First-principles data

Crystal & Symmetry & Case & Method & Remark & Result \\
\hline
L12 HfPt$_3$ & - & -1.5% (001) biaxial strain & r2SCAN meta-GGA & - & density 20.03 g/cm³; mean distance to the nearest neighbour 2.791 Å; shortest distance from Hf to its first shell of neighbours 2.791 Å; longest distance from Hf to its first shell of neighbours 2.833 Å; strain normal to the (001) plane 1.450 % \\
ordered VI$_{1.25}$Br$_{0.75}$ & Cm & - & PBEsol+SOC & not the ground state & largest spin moment on one atom 2.648 μB; largest orbital moment on one atom, in size 0.016 μB \\
Zr$_2$TiVN$_4$ & I4/mmm & - & SevenNet-0 (machine-learned potential) & not the ground state & elastic constant C44 58.27 GPa; Poisson's ratio (Hill average) 0.352; longitudinal speed of sound in a polycrystal 8.067 km/s; transverse speed of sound in a polycrystal 3.859 km/s; elastic Debye temperature 582.0 K \\
AlSiCN & P3m1 & +1.2% (0001) biaxial strain & GGA-PBEsol & - & energy relative to the unstrained cell 4.731 meV/atom; mean in-plane stress, positive in tension 6.034 GPa \\
TiMnAu$_4$ & Cmmm & - & r²SCAN+rVV10 & - & volume 16.6 Å³ per atom \\
LuInS2 & P63/mmc & - & MACE-MPA-0 (machine-learned potential) & - & bulk modulus 38 GPa \\
InGa2AlP4 & P-42m & - & HSE06 hybrid DFT & - & calculated band gap 2.28 eV \\
Sr$_2$PdCu & R3m & -3% (11$\bar{2}$0) biaxial strain & mBEEF & - & calculated band gap 0.00 eV \\